| Compound | Space group | Case | Theory | Result |
|---|---|---|---|---|
| TeS2 | C2 | carriers: electrons | PBEsol, with HSE06's band energies | μe (best axis, full e–ph matrix elements) 22 cm²/Vs; weighted electron mobility μ(m*_DOS/me)^(3/2) 21 cm²/Vs; electron momentum relaxation time 10 fs; absolute value of the Seebeck coefficient S at n = 10¹⁸ cm⁻³ (n-type, same model) 480 uV/K; DOS effective mass m*d of electrons with HSE06 band energies 1.07 m0 |
| Ba4As2Te | I-42d | carriers: electrons | PBEsol, with HSE06's band energies | μe (best axis, full e–ph matrix elements) 57 cm²/Vs; basal-plane electron mobility (tetragonal, trigonal or hexagonal crystal) 31 cm²/Vs; c-axis electron mobility (tetragonal, trigonal or hexagonal) 57 cm²/Vs; weighted electron mobility μ(m*_DOS/me)^(3/2) 17 cm²/Vs; electron momentum relaxation time 13 fs; absolute value of the Seebeck coefficient S at n = 10¹⁸ cm⁻³ (n-type, same model) 430 uV/K |